Computed values

## Nb3W4Mo (#35), -1% isotropic strain within the (001) plane
GGA-PBE results
first-shell W bond distance (max.): 3.237 angstrom
strain along the (001) plane normal: 1.015 %

## NaLi2F3 (#139), uniaxially strained by +2% along [001]
SevenNet-l3i5 (machine-learned potential) results
atomic volume: 10.4 Å³ per atom

## Sc2InAl3N6 (#8)
r²SCAN results
hole conductivity effective mass (directional harmonic mean): 0.765 m0

## HgMnSi (#216)
r²SCAN results
remark: not the ground state; without LO-TO splitting
highest Γ-point phonon frequency: 200 cm-1